Calculated properties

ring cleavage of surface-bound cyclo[C(C)CCHC(CC)CHCH] to give the open-chain species CCHC(CC)CHCHCC* on Ru(0001)
functional: rev-vdW-DF2
carbon–carbon distance in the transition structure (bond being broken): 2.00 Å
magnitude of the imaginary frequency at the transition state in the rigid-slab approximation: 412 cm^-1
net QTAIM charge on the adsorbate in the transition state: -1.59 e
ZPE correction to E$_{a}$,fwd: -0.05 eV

the reaction (Cp)* → CHCHCHCHCH* on Rh(111) precovered with 4.0 CO per nm², 1.01 nm² cell
functional: rev-vdW-DF2
carbon–carbon distance in the transition structure (bond being broken): 1.99 Å
magnitude of the imaginary frequency at the transition state in the rigid-slab approximation: 497 cm^-1
net QTAIM charge on the adsorbate in the transition state: -0.11 e
ZPE correction to E$_{a}$,fwd: -0.09 eV

dissociation step *CHC(O)CCO → *CHC(C)O + *CO on the (211) facet of Ir
functional: rev-vdW-DF2
carbon–carbon distance in the transition structure (bond being broken): 1.93 Å
magnitude of the imaginary frequency at the transition state in the rigid-slab approximation: 622 cm^-1
net QTAIM charge on the adsorbate in the transition state: -0.70 e
ZPE correction to E$_{a}$,fwd: -0.07 eV

dissociation step *CC(O)CC(C)O → *CC(C)O + *CCO on the (321) facet of Mo
functional: rev-vdW-DF2
carbon–carbon distance in the transition structure (bond being broken): 2.17 Å
magnitude of the imaginary frequency at the transition state in the rigid-slab approximation: 311 cm^-1
net QTAIM charge on the adsorbate in the transition state: -3.74 e
ZPE correction to E$_{a}$,fwd: -0.11 eV